Computed values

r²SCAN run on fcc Rh Σ7 (321)[-111] symmetrical tilt boundary containing Mn, Rh-site substitution at the site of greatest compression, GB area per solute 0.81 nm² (remark: this method missed its lab check) finished: solute segregation energy, referenced to a substitutional site in bulk Rh (negative values favour segregation) = 0.01 eV